Formula  Space group  System  Functional  Remark  Result
Ga-doped wurtzite ZnO with Ga on 12.5% of cation sites and charge-compensating vacancies on 6.25% of cation sites  -  stress-free, one quasi-random Zn39Ga6O48 cell  PBEsol  the same calculation in r2SCAN+rVV10 missed its lab check  ε$_{xx}$^∞ (x ⊥ c) 4.79; ε$_{∞}$,∥ 4.86
originally bare monoclinic ZrO$_{2}$(-111) on which O has been replaced by 2 F at 3.0 per nm²  -  recoil ejection of Zr from the surface, kick along the outward normal to the Zr atom, which has 4 Zr-O and 3 Zr-F bonds to the surface and lies 1.76 Å below the highest atom, 1.33 nm² cell at 0 K  r2SCAN molecular dynamics  not checked against measurements; the free atom's calculated spin isn't the real one's  outward translational energy of desorbed ZrF$_{2}$O (estimated, 20.15 eV recoil) 0.19 eV; outward translational energy of desorbed ZrF$_{2}$O (estimated, 21.26 eV recoil) 1.20 eV; outward translational energy of desorbed ZrF$_{2}$O (estimated, 24.31 eV recoil) 4.27 eV; outward translational energy of desorbed ZrF$_{2}$O (estimated, 35.33 eV recoil) 11.67 eV
InAlP$_{2}$  P-4m2, #115  point defect $\mathrm{Pt_{In}}$  DD-RSH-CAM  -  shortest Pt–P bond length, q = +1 2.34 Å; off-center displacement of Pt (charge state +1) 0.02 Å; shortest Pt–P bond length, q = 0 2.34 Å; off-center displacement of Pt (charge state 0) 0.04 Å; shortest Pt–P bond length, q = -1 2.38 Å; off-center displacement of Pt (charge state -1) 0.01 Å
α-cristobalite SiO$_{2}$(101) slab bearing 4.9 single silanols (≡Si-OH) per square nanometer of surface  -  band of the O-H stretch of OH bonded to Si (the higher in wavenumber of 2 such; one mode per cell) at the reacting site after the step Zn-O-H* + HfCl4 → Zn-O-HfCl3* + HCl (earlier: ZnMe2 binds at O-H and loses Me as CH4, then H2O replaces the grafted group's Me with OH, releasing CH4), 1.6 nm² cell  PBEsol  not checked against measurements; the product may have lower forms  integrated IR absorption intensity per cell, polarised along the surface normal 45 km/mol